Computed values

In2BP3 in I-4m2, -1.5% biaxial strain in the (001) plane
functional: PET-MAD-S 1.6 (machine-learned potential)
volume per atom: 20.0 Å³/atom

MgZnGeS4 in I-4
functional: SevenNet-l3i5 (machine-learned potential)
volume per atom: 22.4 Å³/atom